DFT results

Crystal; Space group; Case; Method; Remark; Result
gas-phase reaction Al(N(CH3)2)2(CH3O) → Al(N(CH3)2)(CH3O) + N(CH3)2; -; -; r2SCAN-D4//PBE0-D3(BJ); not checked against measurements; 298 K enthalpy of reaction 346.2 kJ/mol
reaction RuCp2* → Ru(Cp)* + (Cp)* on Ru(10-11); -; -; r2SCAN+rVV10//rev-vdW-DF2; "the same calculation in rev-vdW-DF2 missed its lab check; the saddle is mainly another motion than the bond's breaking"; "ETS − EIS, with the adsorbed reactant as initial state 1.27 eV; transition-state energy referenced to the vapor-phase reactant -0.39 eV"
dissociation of adsorbed CH2F2 into adsorbed CHF2 and H on Rh(111); -; -; rev-vdW-DF2; not checked against measurements; ΔrE for separately adsorbed species -0.25 eV
Ta; Im-3m; [-1-11] shear on (112) at fixed hydrostatic p = 4 GPa, other σij relaxed, σ and ε taken with respect to the unsheared state at p; r2SCAN; -; "ΔV/V0 at shear strain γ = 1.4% 0.0 %; ΔV/V0 at shear strain γ = 3.5% 0.1 %; ΔV/V0 at shear strain γ = 7% 0.2 %; ΔV/V0 at shear strain γ = 10.5% 0.3 %; ΔV/V0 at shear strain γ = 14% 0.5 %"
decomposition of surface-bound Cu(CH3C(O)CHC(CH2)O)(acac) to adsorbed copper mono(acetylacetonate) and adsorbed CH3C(O)CHC(CH2)O on the copper (111) surface; -; acac: acetylacetonate; harmonic transition-state theory on optB88-vdW//rev-vdW-DF2; the same calculation in rev-vdW-DF2 missed its lab check on barriers; "log10(kf/s⁻¹) at 200 °C 7.0; log10(kf/s⁻¹) at 300 °C 7.9; log10(kf/s⁻¹) at 400 °C 8.5; log10 of the reverse rate constant in s⁻¹ at 300 °C, per site at unit coverages 10.9"
Al; Fm-3m; H-O pair (interstitial H and interstitial O), 108-site supercell, 2.64 Å apart, sharing 1 host neighbour, H beside 4 Al, O beside 4 Al; r2SCAN; -; "V_rel(pair) − ΣV_rel(isolated defects) 0.1 Å^3; largest shift in position of any host atom 0.25 Å; Bader charge on H -1.13 e; d_min(H-Al) 1.80 Å; Bader charge on O -1.85 e; d_min(O-Al) 1.86 Å"
dissociation of adsorbed Ir(CH2CHCH2) into adsorbed Ir(CH2CHCH) and H on Ir(211); -; -; rev-vdW-DF2; this method puts whole depositions too far uphill; ΔrE for separately adsorbed species -0.33 eV
aqueous cleavage of the Al-O bond of [Al(OH)3-OSi(OH)3]⁻ (a cluster model of a silicate of Al) by F⁻; -; extra explicit waters: 3, etchant: 1 M, path: new group binds to the metal first; r2SCAN-D4/SMD//B3LYP-D4; "this method missed its lab check; continuum solvation is poor at so high a charge; includes the metal's uptake of water; the metal may hold too few waters; forms with a further bridge, which can be much lower, were left out"; "relative Gibbs energy of the pre-reactive complex (25 °C, separated reactants as zero) 8.2 kJ/mol; free energy of the Al–F bond-forming transition state TS1 relative to the isolated reactants at 25 °C 27.6 kJ/mol; G(intermediate) − G(separated reactants) at 25 °C (bond intact, new non-aqua ligand on the metal) 10.8 kJ/mol; relative free energy of TS2 at 25 °C (Al-O cleavage, separated reactants taken as zero) 41.8 kJ/mol; ΔG of the product complex vs. separated reactants (25 °C) 23.8 kJ/mol"
α-quartz SiO2; P3221; B on Si's site next to Ge on Si's site, charge 0, spin 1/2, about C1 symmetry, nucleus: Si with 4 O at 1.61 to 1.62 Å, 3.65 Å from the atom with the most spin; r2SCAN on HSE06 geometries; the isotropic part lacks core polarization; "²⁹Si isotropic hf coupling (Axx + Ayy + Azz)/3 1.35 MHz; anisotropic part b of the silicon-29 hyperfine interaction (where A∥ = a + 2b) -0.32 MHz"
wurtzite AlN with Y on 8.33% of the cation sites; -; (0001) film at +1% biaxial strain, one quasi-random Al44Y4N48 cell; LDA; not checked against measurements; "low-frequency dielectric constant for E ⊥ c, clamped cell 8.93; κ33 (static, fixed strain) 10.99"
GaInO4Zn; P2/m; point defect Ga_i, cation-ordered phase, lowest-total-energy configuration at each defect charge; r2SCAN; "the same atoms are lower as another defect; one charge would lose its carrier to a band; not checked against measurements"; "transition level (+3/+1) above Ev 1.86 eV; pressure dependence of the (+3/+1) level above EV, d(ET − EV)/dP 5 meV/GPa; pressure coefficient of the depth of the (+3/+1) charge transition level below the conduction band edge 15 meV/GPa"
hydroxylated monoclinic ZrO2(-111) with 4.5 bridging OH nm⁻²; -; "reaction [C5H13O2Si]* + Ru(EtCp)2 → EtCp* + [C5H13O2Si]Ru(EtCp)* (Ru(EtCp)2 = bis(ethylcyclopentadienyl)ruthenium) at a full inhibitor layer of trimethoxy(propyl)silane (bound by Si(nPr)(OMe)3 + H* → SiC5H13O2* + CH4O; 2.3 per nm²), 1.33 nm² surface unit cell, gas-phase pressure of 10 Pa"; transition-state theory on rev-vdW-DF2//r2SCAN+rVV10; "not checked against measurements; from a constrained structure, not a true saddle; with estimated vibrations"; log10 of the rate constant from the adsorbed state in s⁻¹ at 250 °C -39.1